DFT results

zincite (ZnO), +2% axial strain along [0001] at fixed cross-section by PBE -> wavenumber of the lowest-lying optical phonon at the Brillouin zone centre (negative if imaginary) 92.18 cm^-1
AgVS3 (R3c) by MACE-MPA-0 (machine-learned potential) -> wavenumber of the lowest-lying optical phonon at the Brillouin zone centre (negative if imaginary) 58.64 cm^-1
InGa3Sb4 (P-4m2) by PET-MAD-S 1.6 (machine-learned potential) -> wavenumber of the lowest-lying optical phonon at the Brillouin zone centre (negative if imaginary) 43.84 cm^-1
zinc-blende GaN, under uniaxial strain of +2.4% in the [001] direction by r²SCAN+rVV10 -> wavenumber of the lowest-lying optical phonon at the Brillouin zone centre (negative if imaginary) 538.7 cm^-1
VTaC2 (I4_1/amd) by PET-OMat-S (machine-learned potential) -> wavenumber of the lowest-lying optical phonon at the Brillouin zone centre (negative if imaginary) 118.3 cm^-1
InGaP2 (P3m1), +4.5% biaxial strain in the (0001) plane, other dimensions held by GFN1-xTB (tight binding) -> wavenumber of the lowest-lying optical phonon at the Brillouin zone centre (negative if imaginary) 45.60 cm^-1
rutile HfO2 (P4_2/mnm) by r²SCAN -> wavenumber of the lowest-lying optical phonon at the Brillouin zone centre (negative if imaginary) 96.40 cm^-1
GeS, 2D sheet by CHGNet 0.3.0 (machine-learned potential) -> wavenumber of the lowest-lying optical phonon at the Brillouin zone centre (negative if imaginary) 55.90 cm^-1
LaB6 (Pm-3m) by PBE -> wavenumber of the lowest-lying optical phonon at the Brillouin zone centre (negative if imaginary) 181.5 cm^-1
BeMg3Hg3S7 (R3m) by PET-OMat-S (machine-learned potential) -> wavenumber of the lowest-lying optical phonon at the Brillouin zone centre (negative if imaginary) 18.70 cm^-1
Sn2SSe, sheet by PBEsol -> wavenumber of the lowest-lying optical phonon at the Brillouin zone centre (negative if imaginary) -53.81 cm^-1
ordered HfGe0.5Sn0.5 (R3m) by PET-OMat-S (machine-learned potential) -> wavenumber of the lowest-lying optical phonon at the Brillouin zone centre (negative if imaginary) 84.10 cm^-1
LaAlSc2O6 (P3m1) by SevenNet-l3i5 (machine-learned potential) -> wavenumber of the lowest-lying optical phonon at the Brillouin zone centre (negative if imaginary) -123.4 cm^-1
CrMoN2 (P-3m1) by PET-OMat-S (machine-learned potential) -> wavenumber of the lowest-lying optical phonon at the Brillouin zone centre (negative if imaginary) -48.41 cm^-1
Cd4Hg2SeTe5 (P3m1) by MACE-MPA-0 (machine-learned potential) -> wavenumber of the lowest-lying optical phonon at the Brillouin zone centre (negative if imaginary) 16.04 cm^-1
cubic perovskite MgTiO3 by PBE -> wavenumber of the lowest-lying optical phonon at the Brillouin zone centre (negative if imaginary) -249.8 cm^-1, mean electronic dielectric constant ε_∞ 6.417, n_avg (long-wavelength limit, mean over directions) 2.533, Δn (n_e − n_o) 0.000 [experiment: MgTiO3 (geikielite (hexagonal), R-3): refractive index = 2.19 (mean index)]